{"compound": "amorphous InGaZnO4 (cooled at 3 K/ps)", "system": "O atom (bonded to 2 In, 1 Ga and 1 Zn; to 1 In, 1 Ga and 1 Zn without the defect; 2.89 Å from the defect) at an O vacancy holding two H (charge 0; as two H on metals; the missing O was bonded to 1 In, 1 Ga and 1 Zn; nearest metals Zn at 2.1 Å, In at 2.1 Å, Zn at 2.7 Å, Ga at 3.0 Å and Ga at 3.1 Å)", "method": "LAK on r²SCAN geometries", "remark": "such values missed their lab check; a learned potential made the glass", "¹⁷O quadrupole coupling C_Q (eQV_zz/h) [MHz]": -2.25}